Computed values

| compound | case | functional | remark | ΔrH(298 K) [eV] |
|---|---|---|---|---|
| reaction MoHCp(CO)3(g) + 5 O2(g) → Mo(s) + 5 CO2(g) + 3 CO(g) + 3 H2(g) | - | ωB97M-V with measured sublimation enthalpies | this method missed its lab check | -20.19 |
| reaction Ru(C6H6)(chd)(g) + 12 NH3(g) → Ru(s) + 12 HCN(g) + 19 H2(g) | chd: 1,3-cyclohexadiene | CCSD(T) with measured sublimation enthalpies | - | 19.44 |